mBEEF gives Hg substituting for Au (next to 1 Au, 1 In and 6 Sn) in Au2InSn3 [P-6m2] (1 in 12) a DOS within ~0.4 eV of E_F of 0.421 states/eV per atom.
r2SCAN gives Sr2Pd4P3 [I-4m2] an average volume per atom of 19.0 Å3/atom.
LDA predicts that the (110) surface of MgHgTe2 [I-42d] (9.1 Å film) (remark: doubtful: it includes the strain energy of another functional's geometry) has a γ_surf of 0.32 J/m^2.
r2SCAN predicts that Zr2Co2Al(100) surface [P4/mbm] (3.4 Å film) has a DOS within ~0.2 eV of E_F of 0.618 states/eV per atom.
WC predicts that La5Ga2Sn [I4/mcm] has a DOS within ~0.4 eV of E_F of 1.216 states/eV per atom.
r2SCAN+SOC gives a neutral Hf-site vacancy (V_Hf) (14-fold site) in Hf5Zn3 [P4/mmm] (32-atom cell) a DOS within ~0.4 eV of E_F of 0.669 states/eV per atom.
HSE06 gives the (100) surface of In2AlAs3 [C2] (12.6 Å film) a γ_surf of 0.65 J/m^2.
HSE06 gives the (111) surface of Sc6In2O [Fm-3m] (5.1 Å film) a work function of 4.09 eV.
HSE06 gives BaCu3O4 [Cmmm] (remark: doubtful) a maximum spin magnetic moment on a single atom of 0.645 Bohr magnetons.
SevenNet-l3i5 (machine-learned potential) predicts that YZr3 [P6_3/mmc] has an average volume per atom of 25.6 Å3/atom.
HSE06 gives Sr5O4(001) surface [I4/m] (10.4 Å film) (remark: doubtful: it includes the strain energy of another functional's geometry) a γ_surf of 0.36 J/m^2.
r2SCAN gives VPd5(100) surface [Cmmm] (3.8 Å film) a γ_surf of 1.73 J/m^2.
PBEsol predicts that Cd3ZnS3Se(010) surface [Cm] (6.1 Å film) has an electron affinity (EA) of 3.97 eV.
r2SCAN gives ScSe [Cmcm] a theoretical VBM–CBM gap of 0.00 eV.
PBEsol predicts that a Cl-for-Se substitution (Cl_Se) (site 2 of 2) in Ge6S3Se2Te [Cm] (1 in 6) has a theoretical E_gap (HOMO-LUMO) of 0.000 eV.
HSE06 gives Zr2Ti3Si4 [P2_1/c] a theoretical VBM–CBM gap of 0.00 eV.